Computed values

- the aqueous conversion of [MoO2(C2H5O2)(OH)(H2O)] (distorted octahedral, singlet, ligand bound by 1 alcohol O and 1 alcohol OH, protonated at coordinated alcohol O) to [MoO2(C2H6O2)(OH)2] (trigonal bipyramidal, singlet, ligand bound by 1 alcohol OH, protonated at alcohol O and coordinated alcohol O), balanced by liquid water; ligand, in any protonation state: ethylene glycol: LC-ωPBE-D3(BJ)/SMD//B3LYP-D4 with no outer waters (remark: not checked against measurements) standard ΔG at 25 °C 12.8 kJ/mol
- aqueous conversion of [Zr(C3H2O4)2(H2O)4] (square antiprismatic, singlet, ligand bound by 4 carboxyl O) to [Zr(C3H2O4)2(H2O)3] (capped trigonal prismatic, singlet, ligand bound by 4 carboxyl O), balanced by liquid water; ligand, in any protonation state: malonate: ωB97M-V/SMD//B3LYP-D4 with 12 explicit outer waters and a learned potential's vibrations (remark: not checked against measurements; unsure by about 10 kJ/mol) standard ΔG at 25 °C 7.0 kJ/mol
- the aqueous conversion of [Ni(C3H2O4)(OH)(H2O)3]⁻ (octahedral, triplet, ligand bound by 2 carboxyl O) to [Ni(C3H2O4)(OH)(H2O)2]⁻ (square pyramidal, triplet, ligand bound by 2 carboxyl O), balanced by liquid water; ligand, in any protonation state: malonate: PBE0-D3(BJ)/SMD//B3LYP-D4 with no outer waters (remark: not checked against measurements) standard ΔG at 25 °C 4.1 kJ/mol
- aqueous conversion of [Cd(H3SiO4)(H2O)5]⁺ (octahedral, singlet, ligand bound by 1 O, protonated at O ×3) to [Cd(H3SiO4)(H2O)4]⁺ (trigonal bipyramidal, singlet, ligand bound by 1 O, protonated at O ×3), balanced by liquid water; ligand, in any protonation state: silicate: PBE0-D3(BJ)/SMD//B3LYP-D4 with no outer waters (remark: not checked against measurements) standard ΔG at 25 °C 4.7 kJ/mol
- aqueous conversion of [Cu(C6H6O7)(H2O)3] (octahedral, doublet, ligand bound by 1 alcohol OH and 2 carboxyl O, protonated at carboxyl O and coordinated alcohol O) to [Cu(C6H6O7)(H2O)2] (square pyramidal, doublet, ligand bound by 1 alcohol OH and 2 carboxyl O, protonated at carboxyl O and coordinated alcohol O), balanced by liquid water; ligand, in any protonation state: citrate: r²SCAN-D4/SMD//B3LYP-D4 with no outer waters (remark: not checked against measurements) standard ΔG at 25 °C -3.4 kJ/mol
- the aqueous conversion of [WO(C4H4O5)(OH)2] (distorted octahedral, singlet, ligand bound by 1 alcohol O and 2 carboxyl O, protonated at carboxyl O) to [WO(C4H4O5)(OH)2(H2O)] (octahedral, singlet, ligand bound by 1 alcohol O and 1 carboxyl O, protonated at carboxyl O), balanced by liquid water; ligand, in any protonation state: L-malate: ωB97M-V/SMD//B3LYP-D4 with no outer waters (remark: not checked against measurements) standard ΔG at 25 °C 6.4 kJ/mol
- the aqueous conversion of [Ta(O2)2(OH)3]²⁻ (distorted pentagonal bipyramidal, singlet, ligand bound by 4 O) to [Ta(HO2)(O2)(OH)4]²⁻ (pentagonal bipyramidal, singlet, ligand bound by 3 O, protonated at O), balanced by liquid water; ligand, in any protonation state: peroxide: ωB97M-V/SMD//B3LYP-D4 with no outer waters (remark: not checked against measurements) standard ΔG at 25 °C 21.3 kJ/mol
- aqueous conversion of [InCl(H2O)5]²⁺ (octahedral, singlet) to [InCl(H2O)6]²⁺ (pentagonal bipyramidal, singlet), reaction balanced with liquid water: ωB97M-V/SMD//B3LYP-D4 with no outer waters (remark: not checked against measurements) standard ΔG at 25 °C 16.9 kJ/mol
- aqueous conversion of [Ge(H2PO4)2(OH)2(H2O)] (trigonal bipyramidal, singlet, ligand bound by 2 phosphoryl O, protonated at phosphoryl O ×4) to [Ge(H2PO4)(H3PO4)(OH)3] (trigonal bipyramidal, singlet, ligand bound by 2 phosphoryl O, protonated at phosphoryl O ×5), balanced by liquid water; ligand, in any protonation state: phosphate: r²SCAN-D4/SMD//B3LYP-D4 with no outer waters (remark: not checked against measurements) standard ΔG at 25 °C 0.1 kJ/mol
- aqueous conversion of [Bi(C3H4N2)(H2O)7]³⁺ (dodecahedral, singlet, ligand bound by 1 ring N, protonated at ring N) to [Bi(C3H4N2)(H2O)6]³⁺ (pentagonal bipyramidal, singlet, ligand bound by 1 ring N, protonated at ring N), balanced by liquid water; ligand, in any protonation state: pyrazole: ωB97M-V/SMD//B3LYP-D4 with no outer waters (remark: not checked against measurements) standard ΔG at 25 °C 11.0 kJ/mol
- aqueous conversion of [Co(CH3O3S)(H2O)5]⁺ (octahedral, quartet, ligand bound by 1 sulfuryl O) to [Co(CH3O3S)(H2O)4]⁺ (octahedral, quartet, ligand bound by 2 sulfuryl O), balanced by liquid water; ligand, in any protonation state: methanesulfonate: ωB97M-V/SMD//B3LYP-D4 with no outer waters (remark: not checked against measurements) standard ΔG at 25 °C 14.4 kJ/mol
- the aqueous conversion of [Au(C2O4)(OH)(H2O)] (square planar, singlet, ligand bound by 2 carboxyl O) to [Au(C2HO4)(OH)2(H2O)] (square planar, singlet, ligand bound by 1 carboxyl O, protonated at carboxyl O), balanced by liquid water; ligand, in any protonation state: oxalate: r²SCAN-D4/SMD//B3LYP-D4 with no outer waters (remark: not checked against measurements) standard ΔG at 25 °C 22.0 kJ/mol
- the aqueous conversion of [Ce(HO2)2(H2O)5]²⁺ (distorted tricapped trigonal prismatic, singlet, ligand bound by 2 O and 2 OH, protonated at coordinated O ×2) to [Ce(HO2)2(H2O)6]²⁺ (bicapped square antiprismatic, singlet, ligand bound by 2 O and 2 OH, protonated at coordinated O ×2), balanced by liquid water; ligand, in any protonation state: peroxide: PBE0-D3(BJ)/SMD//B3LYP-D4 with no outer waters (remark: not checked against measurements) standard ΔG at 25 °C 7.7 kJ/mol
- the aqueous conversion of [Ti(CH3O3S)(OH)3(H2O)2] (distorted octahedral, singlet, ligand bound by 1 sulfuryl O) to [Ti(CH3O3S)(OH)3(H2O)] (trigonal bipyramidal, singlet, ligand bound by 1 sulfuryl O), balanced by liquid water; ligand, in any protonation state: methanesulfonate: PBE0-D3(BJ)/SMD//B3LYP-D4 with no outer waters (remark: not checked against measurements) standard ΔG at 25 °C 8.6 kJ/mol
- aqueous conversion of [Fe(C3H2O4)2(H2O)2]⁻ (octahedral, sextet, ligand bound by 4 carboxyl O) to [Fe(C3H2O4)2(H2O)3]⁻ (octahedral, sextet, ligand bound by 3 carboxyl O), balanced by liquid water; ligand, in any protonation state: malonate: ωB97M-V/SMD//B3LYP-D4 with no outer waters (remark: not checked against measurements) standard ΔG at 25 °C 37.0 kJ/mol
- the aqueous conversion of [Sb(NO3)(OH)2(H2O)2] (distorted square pyramidal, singlet, ligand bound by 1 O) to [Sb(NO3)(OH)2] (trigonal pyramidal, singlet, ligand bound by 1 O), balanced by liquid water; ligand, in any protonation state: nitrate: LC-ωPBE-D3(BJ)/SMD//B3LYP-D4 with no outer waters (remark: not checked against measurements) standard ΔG at 25 °C -22.1 kJ/mol
- the aqueous conversion of [Fe(C2H3N3)(H2O)5]³⁺ (octahedral, sextet, ligand bound by 1 ring N, protonated at ring N) to [Fe(C2H4N3)(OH)(H2O)4]³⁺ (octahedral, sextet, ligand bound by 1 ring N, protonated at ring N ×2), balanced by liquid water; ligand, in any protonation state: 1,2,4-triazole: ωB97M-V/SMD//B3LYP-D4 with no outer waters (remark: not checked against measurements) standard ΔG at 25 °C 10.0 kJ/mol
- aqueous conversion of [Ga(NO2)(H2O)5]²⁺ (octahedral, singlet, ligand bound by 1 O) to [Ga(NO2)(H2O)4]²⁺ (capped octahedral, singlet, ligand bound by 1 N and 2 O), balanced by liquid water; ligand, in any protonation state: nitrite: LC-ωPBE-D3(BJ)/SMD//B3LYP-D4 with no outer waters (remark: not checked against measurements) standard ΔG at 25 °C 6.4 kJ/mol
- aqueous conversion of [Ni(C4H4O6)(H2O)5] (octahedral, triplet, ligand bound by 1 carboxyl O, protonated at alcohol O ×2) to [Ni(C4H4O6)(H2O)4] (octahedral, triplet, ligand bound by 2 carboxyl O, protonated at alcohol O ×2), balanced by liquid water; ligand, in any protonation state: L-tartrate: ωB97M-V/SMD//B3LYP-D4 with no outer waters (remark: not checked against measurements) standard ΔG at 25 °C 6.2 kJ/mol
- the aqueous conversion of [In(C10H8N2)(H2O)4]³⁺ (octahedral, singlet, ligand bound by 2 ring N) to [In(C10H8N2)(H2O)5]³⁺ (capped trigonal prismatic, singlet, ligand bound by 2 ring N), balanced by liquid water; ligand, in any protonation state: 2,2′-bipyridine: ωB97M-V/SMD//B3LYP-D4 with no outer waters (remark: not checked against measurements) standard ΔG at 25 °C 14.0 kJ/mol
- aqueous conversion of [Ti(C10H12N2O8)(H2O)] (distorted pentagonal bipyramidal, singlet, ligand bound by 2 amine N and 4 carboxyl O) to [Ti(C10H12N2O8)(H2O)2] (dodecahedral, singlet, ligand bound by 2 amine N and 4 carboxyl O), balanced by liquid water; ligand, in any protonation state: ethylenediaminetetraacetate: LC-ωPBE-D3(BJ)/SMD//B3LYP-D4 with no outer waters (remark: not checked against measurements) standard ΔG at 25 °C 29.4 kJ/mol
- the aqueous conversion of [Bi(C2H3N3)(OH)(H2O)4]²⁺ (pentagonal pyramidal, singlet, ligand bound by 1 ring N, protonated at ring N) to [Bi(C2H3N3)(OH)(H2O)3]²⁺ (square pyramidal, singlet, ligand bound by 1 ring N, protonated at ring N), balanced by liquid water; ligand, in any protonation state: 1,2,4-triazole: PBE0-D3(BJ)/SMD//B3LYP-D4 with no outer waters (remark: not checked against measurements) standard ΔG at 25 °C -5.0 kJ/mol
- aqueous conversion of [Zr(HPO4)(OH)3(H2O)2]⁻ (distorted octahedral, singlet, ligand bound by 1 phosphoryl O, protonated at phosphoryl O) to [Zr(H2PO4)(OH)4(H2O)]⁻ (octahedral, singlet, ligand bound by 1 phosphoryl O, protonated at phosphoryl O ×2), balanced by liquid water; ligand, in any protonation state: phosphate: ωB97M-V/SMD//B3LYP-D4 with no outer waters (remark: not checked against measurements) standard ΔG at 25 °C 9.3 kJ/mol
- the aqueous conversion of [NbO(HPO4)(OH)2(H2O)]⁻ (distorted octahedral, singlet, ligand bound by 2 phosphoryl O, protonated at phosphoryl O) to [NbO(H2PO4)(OH)3(H2O)]⁻ (octahedral, singlet, ligand bound by 1 phosphoryl O, protonated at phosphoryl O ×2), balanced by liquid water; ligand, in any protonation state: phosphate: r²SCAN-D4/SMD//B3LYP-D4 with no outer waters (remark: not checked against measurements) standard ΔG at 25 °C 16.6 kJ/mol